Computed values

At the r²SCAN+rVV10 level, TiSnWO7 [C2] shows a cell volume per atom of 11.4 Å³/atom. At the r²SCAN+rVV10 level, AgPO<sub>2</sub>F<sub>2</sub> [No. 62] (no spin) shows a cell volume per atom of 13.2 Å³/atom. At the r²SCAN level, CaFe<sub>2</sub>O<sub>4</sub> [No. 166] shows a cell volume per atom of 12.3 Å³/atom. According to r²SCAN, MgHf<sub>3</sub>Mo [No. 143] has a cell volume per atom of 21.0 Å³/atom.